* MgTi2NiIr2Al2 in P-4m2: r2SCAN shear modulus 86.6 GPa, elastic modulus 224 GPa, lateral contraction ratio ν 0.29, ρ 8.96 g cm⁻³, bulk modulus (K) 181 GPa, elastic anisotropy (universal index) 1.6
* CuInUTe$_3$ in Cmcm: r2SCAN+rVV10 N(E$_F$) with SOC 0.39 per eV per atom
* SrLa$_2$Ru in P-3m1: r2SCAN L* value 77, redness (a*) -2, b* 3, colour coordinate C* (CIELAB) 4
* Sc$_{12}$C$_5$S in C2/m: r2SCAN elastic constant C$_{46}$ -13.1 GPa
* Zr3Ti4As4 in Immm: r2SCAN distance between the nearest titanium and arsenic atoms 2.53 Å, distance between the nearest zirconium and arsenic atoms 2.76 Å
* Nb2MoO6 in C2/m: r2SCAN+U occupation n_4d per Nb atom 2.7, occupied Nb 4d band centre relative to the VBM -6.06 eV, occupation n_4d per Mo atom 4.0, occupied Mo 4d band centre relative to the VBM -4.11 eV, occupation n_2p per O atom 4.9, occupied O 2p band centre relative to the VBM -5.73 eV
* Li$_2$ScSbSe$_4$ in P2/m: r2SCAN average QTAIM atomic volume of Li 4.1 Å3, average QTAIM atomic volume of Sc 11.0 Å3, average QTAIM atomic volume of Sb 20.7 Å3, average QTAIM atomic volume of Se 34.1 Å3
* Ca$_3$Cu$_3$Ga$_8$ in C2/m: r2SCAN mean net atomic charge of Ca from Bader analysis 1.34 e, mean net atomic charge of Cu from Bader analysis -0.50 e, mean net atomic charge of Ga from Bader analysis -0.32 e
* CsRbAs$_2$S$_4$ in C2: r2SCAN+rVV10 average QTAIM atomic volume of Cs 38.9 Å3, average QTAIM atomic volume of Rb 30.7 Å3, average QTAIM atomic volume of As 24.3 Å3, average QTAIM atomic volume of S 33.2 Å3
* YPt3Al9 in R32: r2SCAN absorption cross section per unit volume of a small sphere in water from 400 to 700 nm 9.4 μm²/μm³, absorption cross section per unit volume of a small sphere in water from 700 to 1350 nm 4.6 μm²/μm³
* KLaZnS$_3$ in Pnma: r2SCAN hole effective mass along a 0.83 m₀, m$_h$* (∥ b) 1.3 m₀, effective mass of holes in the c direction 41 m₀
* HfI4 in C2/c: r2SCAN+rVV10 shifted to the HSE06 gap n$_∞$ 2.29, ion-clamped dielectric constant 5.26, RI at 589 nm 2.48, long-wavelength birefringence 0.061, birefringence Δn at 589 nm 0.084, Abbe number V$_d$ 8.0